Q: What does PBEsol on HSE06 geometries give for Li on Ga's site next to O on N's site in wurtzite GaN (P63mc) (charge +1, spin 1, about C1 symmetry, nucleus: Ga with 4 N at 1.93 to 1.95 Å, 1.95 Å from the atom with the most spin, the 2nd highest in isotropic coupling's size of 3 such)?
A: The ⁶⁹Ga quadrupolar coupling constant C_Q is 10.2 MHz and the N↑ − N↓ in the atom's Voronoi cell is -0.001 electrons.

Task: estimate the PBEsol on HSE06 geometries result for the point defect Hg_Ga in β-Ga2O3 (charge +1, spin 1, on the Ga site with 6 O at a mean 2.00 Å, about Cs symmetry, nucleus: Ga with 6 O at 1.91 to 2.13 Å, 3.19 Å from the atom with the most spin, mean of 2 alike).
Answer: ⁶⁹Ga quadrupolar coupling constant C_Q 12.9 MHz and N↑ − N↓ in the atom's Voronoi cell -0.003 electrons